Simulation summary

| Formula | Space group | Method | Result |
|---|---|---|---|
| IrMg₃Ca₂ | P6₃/mmc, hexagonal | DFT-r2SCAN | Bader volume averaged over Ca sites 16.2 Å3; Bader volume averaged over Mg sites 15.5 Å3; Bader volume averaged over Ir sites 55.9 Å3 |
| C₁₅H₁₅Cl₂N₅OPd | P1̄, triclinic | r²SCAN+rVV10 | Bader volume averaged over Pd sites 17.9 Å3; Bader volume averaged over C sites 9.7 Å3; Bader volume averaged over O sites 17.5 Å3; Bader volume averaged over N sites 14.7 Å3; Bader volume averaged over H sites 5.8 Å3; Bader volume averaged over Cl sites 30.7 Å3 |
| AlCo₃ | Pm3̄m, cubic | DFT-r2SCAN | Bader volume averaged over Co sites 13.5 Å3; Bader volume averaged over Al sites 5.7 Å3 |
| BaMg6Au4 | P-6m2 | DFT-r2SCAN | Bader volume averaged over Ba sites 27.7 Å3; Bader volume averaged over Mg sites 7.3 Å3; Bader volume averaged over Au sites 41.6 Å3 |
| C₁₄H₁₄ClNO₆ | P1̄, triclinic | r²SCAN+rVV10 | Bader volume averaged over C sites 8.5 Å3; Bader volume averaged over H sites 5.3 Å3; Bader volume averaged over O sites 15.7 Å3; Bader volume averaged over N sites 13.4 Å3; Bader volume averaged over Cl sites 29.8 Å3 |
| Mo₃ThRb₂O₁₂ | C2/c, monoclinic | DFT-r2SCAN | Bader volume averaged over Rb sites 25.9 Å3; Bader volume averaged over Th sites 17.1 Å3; Bader volume averaged over Mo sites 10.3 Å3; Bader volume averaged over O sites 16.4 Å3 |
| Sc6IrGa2 | Immm | DFT-r2SCAN | Bader volume averaged over Sc sites 14.9 Å3; Bader volume averaged over Ir sites 39.9 Å3; Bader volume averaged over Ga sites 27.2 Å3 |
| AuPt₃Y₄ | Pmm2, orthorhombic | DFT-r2SCAN | Bader volume averaged over Y sites 15.3 Å3; Bader volume averaged over Pt sites 29.8 Å3; Bader volume averaged over Au sites 29.6 Å3 |
| Fe₂TaSc | P4/mmm, tetragonal | DFT-r2SCAN | Bader volume averaged over Sc sites 10.5 Å3; Bader volume averaged over Ta sites 14.5 Å3; Bader volume averaged over Fe sites 16.8 Å3 |
| VMgSi₂O₆ | C2/c, monoclinic | r²SCAN+U | Bader volume averaged over Mg sites 5.0 Å3; Bader volume averaged over V sites 9.9 Å3; Bader volume averaged over Si sites 2.8 Å3; Bader volume averaged over O sites 15.1 Å3 |
| Ni₆Mg₂B | Fm3̄m, cubic | DFT-r2SCAN | Bader volume averaged over Mg sites 5.0 Å3; Bader volume averaged over Ni sites 13.9 Å3; Bader volume averaged over B sites 7.4 Å3 |
| GaHSe | Cm, monoclinic | r²SCAN+rVV10 | Bader volume averaged over Ga sites 17.2 Å3; Bader volume averaged over H sites 10.2 Å3; Bader volume averaged over Se sites 33.7 Å3 |